{"formula": "Li2 Rb2 Te4 Zr1", "sg": "C2", "case": "neutral antisite Li on the Zr sublattice, 36-atom cell, μ_i = μ_i(pure element)", "xc": "SOGGA", "remark": "doubtful: it includes the strain energy of another functional's geometry", "defect formation energy [eV]": 2.4}
{"formula": "Ru5Ir", "sg": "P-62m", "case": "neutral Ru vacancy (next to 2 Ir and 10 Ru), 36-atom cell, Ir-rich", "xc": "PET-MAD-S 1.6 (machine-learned potential)", "defect formation energy [eV]": 2.1}
{"formula": "Ba1 O6 Pb1 Ti2", "sg": "Amm2", "case": "neutral vacancy on the O sublattice (site 4 of 4), 30-atom cell, μ_i = μ_i(pure element)", "xc": "r2SCAN meta-GGA", "defect formation energy [eV]": 5.6}
{"formula": "In3AlAs2Sb2", "sg": "P1", "case": "neutral Sb-on-In antisite (site 2 of 3), 32-atom cell, from the pure elements", "xc": "HSE06 hybrid DFT", "remark": "doubtful: it includes the strain energy of another functional's geometry", "defect formation energy [eV]": 2.0}
{"formula": "Ga1 Pt1 V1", "sg": "I4mm", "case": "neutral antisite Pt on the Ga sublattice, 27-atom cell, μ_i = μ_i(pure element)", "xc": "r2SCAN meta-GGA", "defect formation energy [eV]": -0.6}
{"formula": "Ru1 Ta1 V2", "sg": "F-43m", "case": "neutral vacancy on the Ta sublattice, 32-atom cell, μ_i = μ_i(pure element)", "xc": "OFR2", "remark": "doubtful: it includes the strain energy of another functional's geometry", "defect formation energy [eV]": 3.6}
{"formula": "Nb2 Se8 Ta1 W1", "sg": "Pmm2", "case": "neutral Ta self-interstitial, 24-atom cell, μ_i = μ_i(pure element)", "xc": "vdW-DF-cx", "remark": "doubtful: it includes the strain energy of another functional's geometry", "defect formation energy [eV]": 0.0}
{"formula": "Li1 Mn1 O5 P1", "sg": "P-1", "case": "neutral antisite Mn on the Li sublattice, 32-atom cell, μ_i = μ_i(pure element)", "xc": "r2SCAN meta-GGA", "defect formation energy [eV]": 0.6}
{"formula": "Cs2GeI4", "sg": "I4/mmm", "case": "neutral I vacancy (next to 1 Ge), 35-atom cell, from the pure elements", "xc": "r²SCAN+rVV10", "remark": "doubtful: it includes the strain energy of another functional's geometry", "defect formation energy [eV]": 2.6}
{"formula": "HfZrSn2S8", "sg": "I-4m2", "case": "neutral Hf interstitial, 24-atom cell, from the pure elements", "xc": "HSE06 hybrid DFT", "defect formation energy [eV]": -0.7}
{"formula": "PdCu4", "sg": "C2/m", "case": "neutral B interstitial, 30-atom cell, Pd-rich", "xc": "r²SCAN+D3(BJ)-ATM", "defect formation energy [eV]": 1.4}
{"formula": "Al1 B1 Ba2 Pd6", "sg": "C2/m", "case": "neutral antisite Al on the Pd sublattice, 30-atom cell, μ_i = μ_i(pure element)", "xc": "PET-MAD-S 1.6 (machine-learned potential)", "defect formation energy [eV]": 0.5}